Computed values

crystal  case  theory  remark  initial-state Zn 1s binding-energy shift (relative to its element's mean in the defect-free film) [eV]  initial-state Zn 1s binding-energy shift (relative to the same atom without the defect) [eV]
amorphous InGaZnO4 (cooled at 3 K/ps)  Zn atom (bonded to 4 O; to 5 O without the defect; 3.33 Å from the defect) at interstitial H (charge +1; as a hydroxyl; nearest metals Ga at 2.3 Å, Ga at 2.7 Å, In at 2.8 Å, Zn at 2.9 Å and In at 3.0 Å)  DFT (r2SCAN)  not checked against measurements; a learned potential made the glass; includes a lasting rearrangement of the glass; without the cell's charged background, about 0.2 eV higher per unit of positive charge; with the core hole its sign may differ  -0.24  -0.23
amorphous In-Zn mixed oxide with a molar In-to-Zn ratio of 1:1  Zn atom (bonded to 4 O; 2.90 Å from the defect) at interstitial H (charge +1; as a hydroxyl; nearest metals Zn at 2.5 Å, In at 2.6 Å, In at 2.6 Å, Zn at 2.6 Å and Zn at 2.9 Å)  DFT (r2SCAN)  not checked against measurements; a learned potential made the glass; includes a lasting rearrangement of the glass; without the cell's charged background, about 0.2 eV higher per unit of positive charge; with the core hole its sign may differ  0.30  -0.01
amorphous In-Ga-Zn-O (In:Ga:Zn = 1:1:2)  Zn atom (bonded to 4 O; 2.61 Å from the defect) at an O vacancy (charge 0; the missing O was bonded to 1 In, 1 Ga and 2 Zn; nearest metals Zn at 1.8 Å, Ga at 2.1 Å, In at 2.5 Å, Zn at 2.6 Å and Zn at 2.9 Å)  DFT (r2SCAN)  not checked against measurements; a learned potential made the glass; with the core hole its sign may differ  0.30  0.67
amorphous In-Ga-Zn-O (In:Ga:Zn = 5:1:6)  Zn atom (bonded to 4 O; 3.13 Å from the defect) at interstitial H (charge -1; as H on metal; nearest metals Zn at 1.7 Å, In at 2.0 Å, In at 2.8 Å, In at 3.0 Å and Zn at 3.1 Å)  DFT (r2SCAN)  not checked against measurements; a learned potential made the glass; usually not the lowest form at this charge; without the cell's charged background, about 0.2 eV higher per unit of positive charge; with the core hole its sign may differ  0.03  0.03
amorphous In-Ga-Zn-O (In:Ga:Zn = 2:1:1)  Zn atom (bonded to 4 O; 3.68 Å from the defect) at interstitial H (charge -1; as a hydroxyl; nearest metals Zn at 2.5 Å, Zn at 2.6 Å, In at 2.6 Å, In at 2.8 Å and Ga at 2.8 Å)  DFT (r2SCAN)  not checked against measurements; a learned potential made the glass; metals trap two of the electrons, and in HSE06 such forms are almost never as stable as charge +1; includes a lasting rearrangement of the glass; without the cell's charged background, about 0.2 eV higher per unit of positive charge; with the core hole its sign may differ  0.08  0.10
amorphous In-Ga-Zn oxide (In:Ga:Zn = 1:3:6)  Zn atom (with a share of the trapped electrons; neighbours O at 2.03, 2.03 and 2.05 Å; nearest metal Zn at 2.49 Å; 2.82 Å from the defect) at an O vacancy holding one H (charge -1; as H on metal; the missing O was bonded to 1 In and 2 Zn; nearest metals Zn at 1.8 Å, In at 2.1 Å, Zn at 2.8 Å, Zn at 2.8 Å and Zn at 3.0 Å)  DFT (r2SCAN)  not checked against measurements; a learned potential made the glass; it may ionize in a larger cell; metals trap two of the electrons, and in HSE06 such forms are almost never as stable as charge +1; without the cell's charged background, about 0.2 eV higher per unit of positive charge; with the core hole its sign may differ  0.54  0.60
amorphous Ga-Zn mixed oxide with a molar Ga-to-Zn ratio of 1:5  Zn atom (bonded to 4 O; 2.61 Å from the defect) at an O vacancy holding one H (charge -1; as H on metal; the missing O was bonded to 2 Ga and 1 Zn; nearest metals Ga at 1.7 Å, Zn at 1.8 Å, Ga at 2.5 Å, Zn at 3.1 Å and Zn at 3.3 Å)  DFT (r2SCAN)  not checked against measurements; a learned potential made the glass; metals trap two of the electrons, and in HSE06 such forms are almost never as stable as charge +1; without the cell's charged background, about 0.2 eV higher per unit of positive charge; with the core hole its sign may differ  -0.18  -0.19
amorphous In-Ga-Zn-O (In:Ga:Zn = 1:2:1)  Zn atom (bonded to 4 O; 3.92 Å from the defect) at an O vacancy (charge 0; the missing O was bonded to 1 In, 2 Ga and 1 Zn; nearest metals In at 1.4 Å, Ga at 1.8 Å, Zn at 2.5 Å, Ga at 2.5 Å and Ga at 3.5 Å)  DFT (r2SCAN)  not checked against measurements; a learned potential made the glass; with the core hole its sign may differ  0.03  -0.01
amorphous In-Ga-Zn-O (In:Ga:Zn = 1:1:4)  Zn atom (bonded to 4 O; to 5 O without the defect; 3.98 Å from the defect) at interstitial H (charge -1; as a hydroxyl; nearest metals In at 2.4 Å, Zn at 2.5 Å, In at 2.6 Å, Zn at 2.6 Å and Ga at 3.5 Å)  DFT (r2SCAN)  not checked against measurements; a learned potential made the glass; it may ionize in a larger cell; metals trap two of the electrons, and in HSE06 such forms are almost never as stable as charge +1; without the cell's charged background, about 0.2 eV higher per unit of positive charge; with the core hole its sign may differ  -0.16  -0.07
amorphous Ga-Zn mixed oxide with a molar Ga-to-Zn ratio of 5:1  Zn atom (bonded to 5 O; 3.85 Å from the defect) at an O vacancy holding one H (charge +1; as H on metal; the missing O was bonded to 3 Ga; nearest metals Ga at 2.0 Å, Ga at 2.4 Å, Ga at 2.5 Å, Ga at 3.1 Å and Zn at 3.5 Å)  DFT (r2SCAN)  not checked against measurements; a learned potential made the glass; without the cell's charged background, about 0.2 eV higher per unit of positive charge; with the core hole its sign may differ  -0.09  -0.02
amorphous In-Ga-Zn oxide (In:Ga:Zn = 1:3:2)  Zn atom (bonded to 4 O; 2.93 Å from the defect) at interstitial H (charge -1; as H on metal; nearest metals In at 1.8 Å, Zn at 2.2 Å, Zn at 2.9 Å, Zn at 2.9 Å and Ga at 3.1 Å)  DFT (r2SCAN)  not checked against measurements; a learned potential made the glass; usually not the lowest form at this charge; includes a lasting rearrangement of the glass; without the cell's charged background, about 0.2 eV higher per unit of positive charge; with the core hole its sign may differ  0.52  0.01
amorphous In-Ga-Zn-O (In:Ga:Zn = 3:1:2)  Zn atom (bonded to 4 O; 3.98 Å from the defect) at interstitial H (charge -1; as H on metal; nearest metals In at 1.7 Å, Zn at 2.4 Å, Zn at 2.4 Å, Zn at 2.5 Å and In at 2.8 Å)  DFT (r2SCAN)  not checked against measurements; a learned potential made the glass; usually not the lowest form at this charge; without the cell's charged background, about 0.2 eV higher per unit of positive charge; with the core hole its sign may differ  0.41  -0.04
amorphous In-Zn oxide (In:Zn = 1:3)  Zn atom (bonded to 4 O; 3.74 Å from the defect) at interstitial H (charge -1; as a hydroxyl; nearest metals Zn at 2.3 Å, Zn at 2.5 Å, Zn at 2.6 Å, In at 2.7 Å and Zn at 3.0 Å)  DFT (r2SCAN)  not checked against measurements; a learned potential made the glass; it may ionize in a larger cell; metals trap two of the electrons, and in HSE06 such forms are almost never as stable as charge +1; without the cell's charged background, about 0.2 eV higher per unit of positive charge; with the core hole its sign may differ  0.26  0.02
amorphous Ga-Zn oxide (Ga:Zn = 2:1)  Zn atom (with a share of the trapped electrons; neighbours O at 1.93, 2.02 and 2.13 Å; nearest metal Ga at 2.35 Å; 3.72 Å from the defect) at interstitial H (charge -1; as a hydroxyl; nearest metals Ga at 2.4 Å, Zn at 2.4 Å, Ga at 2.7 Å, Ga at 2.9 Å and Ga at 2.9 Å)  DFT (r2SCAN)  not checked against measurements; a learned potential made the glass; metals trap two of the electrons, and in HSE06 such forms are almost never as stable as charge +1; includes a lasting rearrangement of the glass; without the cell's charged background, about 0.2 eV higher per unit of positive charge; with the core hole its sign may differ  0.53  0.40
amorphous In-Zn mixed oxide with a molar In-to-Zn ratio of 1:2  Zn atom (bonded to 5 O; to 4 O without the defect; 3.31 Å from the defect) at an O vacancy (charge +2; the missing O was bonded to 1 In and 3 Zn; nearest metals Zn at 2.0 Å, Zn at 2.2 Å, In at 2.4 Å, Zn at 2.7 Å and Zn at 3.3 Å)  DFT (r2SCAN)  not checked against measurements; a learned potential made the glass; includes a lasting rearrangement of the glass; without the cell's charged background, about 0.2 eV higher per unit of positive charge; with the core hole its sign may differ  -0.32  -0.17
amorphous In-Ga-Zn-O (In:Ga:Zn = 2:2:1)  Zn atom (bonded to 5 O; to 4 O without the defect; 3.75 Å from the defect) at interstitial H (charge -1; as H on metal; nearest metals Zn at 1.6 Å, In at 2.0 Å, In at 3.3 Å, Ga at 3.4 Å and In at 3.6 Å)  DFT (r2SCAN)  not checked against measurements; a learned potential made the glass; usually not the lowest form at this charge; includes a lasting rearrangement of the glass; without the cell's charged background, about 0.2 eV higher per unit of positive charge; with the core hole its sign may differ  0.19  0.26